With DFT-PBEsol, we obtain for orthorhombic Au2SbTe (Amm2) a density of states within about 0.2 eV of the Fermi level of 0.475 states/eV per atom, a mean Fermi velocity of 6.854 10⁵ m/s, a shear modulus (Hill average) of 16.32 GPa, a Young's modulus (Hill average) of 44.08 GPa, a Drude plasma energy (mean over directions) of 5.761 eV and a resistivity times mean free path, ρλ (mean over directions) of 12.79 10⁻¹⁶ Ω m².
Calculations on TiCrNiAl (F-43m) with WC yield a density of states within about 0.2 eV of the Fermi level of 1.764 states/eV per atom, a mean Fermi velocity of 1.324 10⁵ m/s, a spin polarisation near the Fermi level of -64.77 % and a largest spin moment on one atom of 1.387 μB.
Calculations on tetragonal Ba2TaO4 (I4/mmm) (at 4 GPa) with DFT-r2SCAN yield a change in volume of -2.891 %.
With MACE-MPA-0 (machine-learned potential), we obtain for Cu2CdGeSe2S2 (P1) a volume of 22.2 Å³/atom.